First-principles data

## Hf<sub>5</sub>CN<sub>4</sub> (110) surface (space group I4/mmm, no. 139), 9.0 Å slab
PBEsol results
γ<sub>surf</sub>: 1.7 J/m²

## RbLiPbCl<sub>6</sub> (11-20) surface (space group P312, no. 149), 6.6 Å slab
PBEsol results
γ<sub>surf</sub>: 0.1 J/m²

## Co<sub>3</sub>Si (101) surface (space group I4/mcm, no. 140), 8.0 Å slab
r²SCAN results
remark: doubtful
γ<sub>surf</sub>: 1.7 J/m²

## V<sub>2</sub>WFe (110) surface (space group Fm-3m, no. 225), 4.2 Å slab
MACE-MPA-0 (machine-learned potential) results
γ<sub>surf</sub>: 2.6 J/m²

## Co<sub>3</sub>Al (110) surface (space group Fm-3m, no. 225), 7.9 Å slab
HSE06 results
remark: doubtful: it includes the strain energy of another functional's geometry
γ<sub>surf</sub>: 1.8 J/m²

## Sc<sub>2</sub>Pd<sub>2</sub>Sn (100) surface (space group P4/mbm, no. 127), 15.0 Å slab
r2SCAN+SOC results
remark: doubtful: it includes the strain energy of another functional's geometry
γ<sub>surf</sub>: 1.4 J/m²

## Au<sub>8</sub>Ag<sub>3</sub> (100) surface (space group C2/m, no. 12), 8.8 Å slab
PBEsol results
γ<sub>surf</sub>: 1.3 J/m²

## V<sub>3</sub>Cr<sub>4</sub> (11-20) surface (space group R3m, no. 160), 6.1 Å slab
r²SCAN results
γ<sub>surf</sub>: 3.3 J/m²

## Ca<sub>3</sub>VN<sub>3</sub> (001) surface (space group Cmcm, no. 63), 12.5 Å slab
r2SCAN+D3(BJ) results
γ<sub>surf</sub>: 1.2 J/m²

## Ti<sub>4</sub>CuAl<sub>3</sub> (11-20) surface (space group R3m, no. 160), 7.1 Å slab
optB88-vdW results
remark: doubtful: it includes the strain energy of another functional's geometry
γ<sub>surf</sub>: 1.7 J/m²

## Mg2Au4AgAl (space group R-3m), (11-20) surface, 11.4 Å film
PBEsol results
γ<sub>surf</sub>: 1.0 J/m²

## Fe<sub>3</sub>As (0001) surface (space group P6<sub>3</sub>/mmc, no. 194), 8.4 Å slab
r2SCAN+rVV10 results
remark: doubtful: it includes the strain energy of another functional's geometry
γ<sub>surf</sub>: 1.7 J/m²

## ScHfIrCu (110) surface (space group F-43m, no. 216), 6.8 Å slab
HSE06 results
remark: doubtful: it includes the strain energy of another functional's geometry
γ<sub>surf</sub>: 1.6 J/m²

## GdFe<sub>2</sub>B<sub>2</sub> (101) surface (space group I4/mmm, no. 139), 10.0 Å slab
SevenNet-0 (machine-learned potential) results
γ<sub>surf</sub>: 1.9 J/m²

## TiRhZn (11-20) surface (space group P-3m1, no. 164), 8.7 Å slab
HSE06 results
remark: doubtful: it includes the strain energy of another functional's geometry
γ<sub>surf</sub>: 1.7 J/m²

## GaAl<sub>4</sub>P<sub>2</sub>As<sub>3</sub> (11-20) surface (space group R3m, no. 160), 4.0 Å slab
HSE06 results
γ<sub>surf</sub>: 0.7 J/m²

## Ca<sub>2</sub>PtAu (110) surface (space group P4/mmm, no. 123), 12.4 Å slab
r2SCAN+SOC results
γ<sub>surf</sub>: 0.8 J/m²

## Ca<sub>2</sub>Pd<sub>2</sub>Ag (100) surface (space group Immm, no. 71), 8.9 Å slab
HSE12s+SOC results
remark: doubtful: it includes the strain energy of another functional's geometry
γ<sub>surf</sub>: 0.9 J/m²

## CaMg<sub>2</sub>Cu<sub>2</sub> (010) surface (space group Cmc2<sub>1</sub>, no. 36), 9.0 Å slab
PBEsol results
γ<sub>surf</sub>: 0.7 J/m²

## MgNiIn (010) surface (space group Pnma, no. 62), 10.7 Å slab
PBEsol results
γ<sub>surf</sub>: 1.1 J/m²

## In2AlAs3 (space group Imm2), (010) surface, 18.9 Å film
PET-OMat-S (machine-learned potential) results
γ<sub>surf</sub>: 0.5 J/m²

## SrCaSn (110) surface (space group F-43m, no. 216), 13.6 Å slab
r²SCAN results
γ<sub>surf</sub>: 0.6 J/m²

## eta-AuSn<sub>4</sub> (100) surface (space group Ccce, no. 68), 13.1 Å slab
r2SCAN+SOC results
remark: doubtful: it includes the strain energy of another functional's geometry
γ<sub>surf</sub>: 0.5 J/m²

## Y<sub>3</sub>Bi<sub>2</sub>S (11-20) surface (space group P-3m1, no. 164), 8.4 Å slab
r²SCAN results
γ<sub>surf</sub>: 0.9 J/m²